First-principles data

a-SiO2 (4.1 OH/nm²), reaction O-[C3H9Si]* + Si2Cl6 → O-Si(SiCl3)Cl2* + [C3H9Si]Cl at a full inhibitor layer of (dimethylamino)trimethylsilane (bound by SiMe3(NMe2) + H* → SiC3H9* + C2H7N; 2.8 per nm²), 1.45 nm² cell; rev-vdW-DF2//r²SCAN+rVV10 (remark: not checked against measurements; an unconfirmed saddle; one patch of a glass that a learned potential made; the slab has a lower form); TS energy relative to separated reactants: 1.70 eV; surface reaction barrier starting from the adsorbed state: 2.16 eV